When Ca2Ga3Si3O12F (P21/m) is calculated with DFT (r2SCAN), the electron effective mass for density of states calculations is 0.45 m0, the hole density-of-states effective mass is 5.86 m0, the smallest splitting between the lowest and next conduction bands near the conduction band minimum is 1.44 eV, the smallest principal value of the conduction-band effective mass tensor is 0.44 m0, the heaviest principal electron mass is 0.49 m0 and the splitting between the spin-up and spin-down conduction band minima is 0.00 eV.
We ran hybrid DFT (HSE06) on Hf₂ZrN₄ (Cmcm, No. 63) (temperature: 300) and found that its c-axis lattice thermal conductivity at 300 K from the Boltzmann transport equation with HSE06 is 7.79 W/(m·K).
As measured, MgIn2S4 (spinel, Fd-3m) has a density of 4.132 g/cm³ (X-ray density). We ran r2SCAN+rVV10 on MgIn₂S₄ (C2/m, No. 12) and found that its crystal density is 4.20 g/cm³ and its cohesive energy of the solid is 3.77 eV per atom.
We ran DFT (r2SCAN) on HfNiPtBe₃ (P2₁3, No. 198) (temperature: 300) and found that its c-axis lattice thermal conductivity at 300 K from the Boltzmann transport equation with r2SCAN is 10.22 W/(m·K).
As measured, SiC (cubic) has a static permittivity of 9.72 (298 K, from infrared). We ran DFT (r2SCAN) on 27R-SiC and found that its low-frequency dielectric constant is 10.
When Be₄Pd₂Se₅S(1 0 0) (P-4m2, No. 115) is calculated with DFT (r2SCAN), the E_surf is 0.7 J/m^2.
We ran DFT (r2SCAN) on Na₂Gd₃VW₄O₂₀ (I-4, No. 82) and found that its modulus of rigidity is 32 GPa and its Young's modulus is 86 GPa.
We ran DFT (r2SCAN) on DyCu₂Ge₂ (I4/mmm, No. 139) and found that its V/N is 17 Å^3/atom.